First-principles data

crystal	space group	case	functional	remark	result
Sr₂PtNSb	P4/mmm, #123	neutral V_N center, 30-atom cell, from the pure elements	DFT-r2SCAN	-	formation enthalpy 2.2 eV
Au₂ZnAl₂	Pmmn, #59	-	vdW-DF-cx	-	computed band gap 0.0 eV
V₃WMn₄	Pmmm, #47	neutral Mn_V center (8-fold site), 32-atom cell, from the pure elements	MACE-MPA-0 (machine-learned potential)	-	formation enthalpy 0.7 eV
V₄Cr (10-11) surface	R-3m, #166	13.8 Å film	DFT-PBEsol	-	density of states within about 0.2 eV of the Fermi energy 1.285 states/eV per atom
TiNb₃Ni₄	I4mm, #107	-	TM	-	density of states within about 0.4 eV of the Fermi energy 0.657 states/eV per atom
Ba₅SnS₆	C2/m, #12	neutral Baᵢ center, 36-atom cell	DD-RSH-CAM	-	computed largest energy gap near the Fermi level 1.719 eV; computed electronic gap between occupied and empty levels 1.719 eV
NbRuCoAl	P4mm, #99	neutral V_Al center (site 2 of 3), 48-atom cell, from the pure elements	r²SCAN+rVV10	not the ground state; doubtful: it includes the strain energy of another functional's geometry	formation enthalpy 4.1 eV
Cs₂TeO₂F₄	C2/m, #12	-	DFT-r2SCAN	-	lattice parameter a 10.97 Å; unit-cell edge length b 6.287 Å; c 5.063 Å
MnAu₄Ag (101) surface	P4/mmm, #123	9.4 Å film	vdW-DF-C09	not the ground state; doubtful	density of states within about 0.2 eV of the Fermi energy 0.374 states/eV per atom; degree of spin polarisation around EF -20.69 %
Zr₆MnS₂	P31m, #157	neutral V_S center, 27-atom cell, from the pure elements	DFT-PBEsol	-	formation enthalpy 4.6 eV
Mg₂Cr₂O₇	C2/m, #12	-	r²SCAN+rVV10	-	cell volume per atom 12 Å³/atom
RhAsP	P1, #1	neutral Hᵢ center, 36-atom cell	DFT-r2SCAN	-	max. displacement of host atoms 0.170 Å
MgGaAs	C2	-	HSE12	doubtful	computed lowest direct bandgap 0.932 eV
Nb₂IrSi₂ (100) surface	P4/mbm, #127	9.2 Å film	r²SCAN+SOC	-	work function φ 4.3 eV
Sc₄RhPd₂Ag (10-10) surface	R-3m, #166	4.0 Å film	DFT-HSE06	-	computed band gap 0.0 eV
MnCr₂B₄	Immm, #71	-	BEEF-vdW	-	density of states within about 0.4 eV of the Fermi energy 0.651 states/eV per atom; degree of spin polarisation around EF 0.54 %; maximum local spin moment 1.396 μB